Calculated properties

isolated B⁰–O⁰ atom pair, lowest electronic state found, relative to the separated-atom limit
functional: scalar-relativistic CCSD(T)
remark: not checked against measurements
interaction energy ΔE_int at 0.05 Å: 8368.6 eV
interaction energy ΔE_int at 0.07 Å: 5372.9 eV
interaction energy ΔE_int at 0.1 Å: 3243.8 eV
interaction energy ΔE_int at 0.125 Å: 2299.8 eV
interaction energy ΔE_int at 0.15 Å: 1696.3 eV
interaction energy ΔE_int at 0.2 Å: 995.4 eV